When V(110) on a Zr-terminated CaZrO3(010) substrate is calculated with r²SCAN+rVV10 with HSE06 band edges, the n-type Schottky barrier is 1.67 eV. When β-Al0.25Ga1.75O3/β-In0.25Ga1.75O3 on a (−201) β-Ga2O3 substrate is calculated with a dielectric-dependent hybrid + SOC, the ΔE_c (second layer relative to the first layer) is -0.208 eV, the calculated energy gap of the first layer is 5.25 eV and the calculated energy gap of the second layer is 4.87 eV. We ran r²SCAN+rVV10 on NbN(100) [Fm-3m]/LaSn3(100) [Pm-3m] and found that its ideal work of separation is 1.34 J/m², its minimum distance across the interface d_min is 2.60 Å and its contact potential is -0.144 eV. When FePd(100) [P4/mmm]/ZnS(110) [F-43m] is calculated with r²SCAN+rVV10 (remark: this method failed a lab check: work of separation), the ideal work of separation is 1.58 J/m². We ran r²SCAN+rVV10 on Sr2TiO4(001) [I4/mmm]/InP(100) [F-43m] and found that its ideal work of separation is 0.879 J/m², its minimum distance across the interface d_min is 2.14 Å and its interface dipole barrier is -2.87 eV. We ran r²SCAN+rVV10 with HSE06 band edges on a bilayer with Mo0.75W0.25Te2 on top of PtSTe and found that its ΔE_c (top layer relative to the bottom layer) is 0.0184 eV. We ran HSE06 + SOC on Zn0.1875Cd0.8125Se/Zn0.375Cd0.25Mg0.375S0.1875Se0.8125 on a (001) InP substrate and found that its ΔE_c (second layer relative to the first layer) is 0.629 eV, its ΔE_v (first layer relative to the second layer) is 0.355 eV, its calculated energy gap of the first layer is 1.46 eV and its calculated energy gap of the second layer is 2.44 eV. We ran r2SCAN on osmium disilicide (OsSi2) [Cmce, orthorhombic] and found that its calculated minimum direct energy gap is 1.21 eV.